Computed values

* LaY2In9 (space group P4/mmm), Sc substituting for Y, 1 in 4: r2SCAN+SOC (remark: doubtful: it includes the strain energy of another functional's geometry) substitution energy 0.60 eV